Computed values

Within HSEsol, a (10-10)-oriented surface of Ti3Pd3Ge2Si in P-62m (5.7 Å thick film) is found to have a calculated band gap of 0.0 eV.

Within PET-OMAD-S (machine-learned potential), SrScSn in P4/nmm is found to have a formation energy from the elements of -0.6 eV per atom.